Calculated properties

* Si3Ge (space group P-4m2) in which Al replaces 0.694% of the Si atoms (2.5×10²⁰ cm⁻³), ordered alloy, periodic array of neutral dopants, site beside 2 Si and 2 Ge, at the undoped r2SCAN lattice, site symmetry mm2, no spin-orbit coupling: DFT-r2SCAN (remark: not checked against measurements; another form is close in energy, and other methods may prefer it) EF depth below EV (undoped host in the RBA, same hole density p) 0.147 eV, rigid-band density of states at the Fermi level of the undoped host at the same hole concentration 2.9e+21 per eV per cm³